DFT results

[DFT (r2SCAN)] Co-Be-Al compound Co3Be2Al [P-3m1], (11-20) facet, spin-restricted: electron work function = 4.9 eV
[DFT (r2SCAN)] Sc-W-Ru compound ScWRu2 [Fm-3m], (331) facet: electron work function = 4.0 eV
[DFT (r2SCAN)] Hf5Pt2In4 [Pnma], (110) surface: electron work function = 4.1 eV
[DFT (r2SCAN)] ScGe2 [Cmcm], (111) surface: electron work function = 4.1 eV
[DFT (r2SCAN)] Cu-Ag compound Cu7Ag [Pmmm], (110) facet: electron work function = 4.7 eV
[DFT (r2SCAN)] (114) In3 N2 Ni7 Pt4 Zn2 surface [P4/mmm], spin-restricted: electron work function = 4.9 eV
[DFT (r2SCAN)] platinum antimonide Pt8Sb [P-3m1], (0001) facet: electron work function = 5.1 eV
[DFT (r2SCAN)] (010) Co2 P1 Si1 surface [C2/m], spin-restricted: electron work function = 5.2 eV
[DFT (r2SCAN)] Ti-Ta-Re compound TiTa3Re4 [R-3m], (12-38) facet: electron work function = 4.1 eV
[DFT (r2SCAN)] La-Ni-Ir compound LaNi2Ir3 [P6/mmm], (21-31) facet, spin-restricted: electron work function = 4.2 eV
[DFT (r2SCAN)] gold rhenium nitride AuReN2 [P42/mmc], (101) facet: electron work function = 5.3 eV
[r2SCAN+rVV10] lanthanum palladium iodide La6PdI8 [R-3], (0001) facet: electron work function = 3.8 eV
[DFT (r2SCAN)] (101) S1 Te4 Y4 surface [I4/m]: electron work function = 3.6 eV
[DFT (r2SCAN)] MnGa2 [P-1], (100) surface: electron work function = 4.5 eV
[DFT (r2SCAN)] Rh-Cu-Be compound RhCu2Be3 [P4/mmm], (103) facet: electron work function = 5.0 eV
[DFT (r2SCAN)] (100) rocksalt LaTe surface: electron work function = 2.8 eV
[DFT (r2SCAN)] V-Fe-Ru-Al compound VFeRuAl [F-43m], (110) facet, spin-restricted: electron work function = 4.7 eV
[r2SCAN+rVV10] Sc6In2N5 [P63/mmc], (0001) surface: electron work function = 4.4 eV
[r2SCAN+D4] (0001) Au2 B10 C10 Li14 Pt3 surface [R-3m]: electron work function = 6.2 eV
[DFT (r2SCAN)] Ti6N5 [P63/mcm], (10-12) surface: electron work function = 3.3 eV
[DFT (r2SCAN)] titanium copper oxide Ti2Cu2O [P-3m1], (01-12) facet: electron work function = 3.4 eV
[DFT (PBEsol)] Ni2In2Al [P-3m1], (11-20) surface, no spin: electron work function = 4.5 eV
[DFT (PBEsol)] NiGaSn [R-3m], (01-15) surface, no spin: electron work function = 4.4 eV
[r2SCAN+rVV10] Cs-Ir-Al-Sn compound CsIr4Al3Sn [P4/nmm], (001) facet: electron work function = 1.7 eV
[DFT (PBEsol)] yttrium nickel phosphide YNi3P3 [I4/mmm], (001) facet, spin-restricted: electron work function = 5.1 eV
[DFT (r2SCAN)] vanadium cobalt boride VCo2B4 [Immm], (101) facet, spin-restricted: electron work function = 5.0 eV
[DFT (r2SCAN)] hafnium tantalum carbide HfTa2C2 [R-3m], (0001) facet: electron work function = 5.0 eV
[DFT (r2SCAN)] Mg-Cu compound Mg3Cu2 [P42/mnm], (212) facet: electron work function = 3.9 eV
[DFT (r2SCAN)] cesium thorium telluride CsTh2Te3 [P4/mmm], (001) facet: electron work function = 1.7 eV
[DFT (r2SCAN)] Zr-Ir-Au compound Zr5Ir3Au7 [Cmcm], (010) facet: electron work function = 4.9 eV
[DFT (PBEsol)] Ni2In2Ga [P-3m1], (01-11) surface, no spin: electron work function = 4.3 eV
[DFT (r2SCAN)] lanthanum palladium boride La2Pd6B [R-3m], (20-25) facet: electron work function = 3.9 eV